Computed values

1. elpasolite-type (NH4)2NaGaF6: r²SCAN formation enthalpy -1.63 eV atom⁻¹
2. Y2PdPt (Fm-3m, no. 225), wavelength: 633, thickness: 10: PBEsol, for the best-conducting or the mean polarisation (remark: above a zero of ε1 at 2.74 eV that is too damped to count) E_pl of the lowest plasmon mode (best-conducting or average polarization) 11.18 eV
3. ZrCBr (C2/m, no. 12): r2SCAN+rVV10 magnetization M 0.00 μB per atom
4. La2Cd14Zn3 (R-3m, no. 166): r²SCAN volume per atom 21.5 Å³/atom
5. NbO2I (P2_1/m, no. 11): r2SCAN+rVV10 wavenumber of the softest optical phonon 50 cm^-1, frequency of the highest optical mode at the Γ point (LO–TO splitting included) 849 cm^-1
6. CsMnBi (P4/nmm, no. 129): r2SCAN+rVV10 calculated density 6.25 g/cm3, energy above the lowest-energy combination of other phases -35 meV atom⁻¹, cohesive energy (E_coh) 2.66 eV atom⁻¹
7. Ba3B6O11F2 (P2_1, no. 4): r²SCAN high-frequency dielectric constant 2.75, frequency of the lowest-lying optic mode at the zone centre 39 cm^-1, frequency of the highest optical mode at the Γ point (LO–TO splitting included) 1411 cm^-1
8. PdPt3S4 (Cmmm, no. 65), temperature: 300: r²SCAN isotope-pure κ_ph at room temperature, averaged over directions (BTE, r2SCAN) 53.92 W/mK, coherence fraction κ_C/(κ_P + κ_C) at room temperature from r2SCAN BTE calculations 0.0 %, proportion of heat-carrying phonon scattering due to four-phonon interactions in an r2SCAN BTE calculation at room temperature 9 %
9. Zn4Ti3Mo3O16 (Pmc2_1, no. 26): r2SCANh calculated bandgap 2.50 eV
10. Sr5Au2O8 (I4/mmm, no. 139): r2SCAN, of the electrons alone, at long wavelengths RI 2.070, birefringence 0.152
11. Y2(C2O4)3 (C2/m, no. 12): HSE calculated bandgap 4.35 eV
12. K4OCl2 (I4/mmm, no. 139): PBEsol, harmonic lowest Γ-point optical phonon frequency (PBEsol, negative if imaginary) -11 cm^-1, PBEsol maximum zone-center phonon frequency without the nonanalytic term 294 cm^-1, lowest phonon frequency at cell-doubling q-points (PBEsol, negative if imaginary) -48 cm^-1, GGA-PBEsol frequency of the leading phonon instability (negative, 0 if absent) -48 cm^-1, ω_max (PBEsol phonons) 350 cm^-1
13. Lu2BiAs (P63/mmc): r²SCAN formation enthalpy -1.27 eV atom⁻¹
14. Re3B4C (P6_3/mmc, no. 194): r²SCAN formation enthalpy -0.24 eV atom⁻¹
15. Na2LiTbCl6 (R3, no. 146): GGA-PBEsol formation enthalpy -2.05 eV atom⁻¹
16. MgPtGa2 (F-43m, no. 216): r²SCAN formation enthalpy -0.32 eV atom⁻¹